{"compound": "NH2 on Rh(111) + 2.5 Me-amd/nm² precoverage", "system": "1.57 nm² cell, Me-amd: N,N'-dimethylacetamidinate", "method": "rev-vdW-DF2", "shortest bond from adsorbate N to surface Rh [Å]": 2.08, "longest N-H bond length within the adsorbate [Å]": 1.03}
{"compound": "wet-etch step in which aqueous OH⁻ with N(CH3)4⁺ cleaves the Ge-Ge bond of Ge(GeH3)2(OH)-GeH3 (cluster model of Ge)", "system": "direct mechanism with no adduct intermediate, 3 additional explicit waters, preformed etchant complex at 1 mol/L", "method": "ωB97M-V/SMD//B3LYP-D4", "remark": "this method missed its lab check", "electronic energy of the reactant complex relative to the separated reactants [kJ/mol]": -66.0, "electronic energy of the intermediate relative to the separated reactants (with the bond broken and a new group on the center) [kJ/mol]": -20.9, "electronic energy of the second transition state relative to the separated reactants (H transfer) [kJ/mol]": 16.9, "electronic energy of the product complex relative to the separated reactants [kJ/mol]": -49.1}
{"compound": "gaseous Sb(NHMe)3", "system": "name: tris(methylamido)antimony", "method": "B2GP-PLYP-D3(BJ)//ωB97X-D3(BJ)", "remark": "not checked against measurements", "vertical ionization energy [eV]": 8.07, "adiabatic ionization energy [eV]": 7.51}
{"compound": "amorphous Ga-Zn oxide (Ga:Zn = 1:5)", "system": "O atom (bonded to 1 Ga and 2 Zn; 3.15 Å from the defect) at an O vacancy holding one H (charge +1; as H on metal; the missing O was bonded to 4 Zn; nearest metals Zn at 1.6 Å, Zn at 2.0 Å, Zn at 2.1 Å, Zn at 2.9 Å and Zn at 3.5 Å)", "method": "DFT-r2SCAN", "remark": "such values missed their lab check; a learned potential made the glass", "quadrupole coupling C_Q of ¹⁷O [MHz]": 5.12, "field-gradient asymmetry η": 0.41}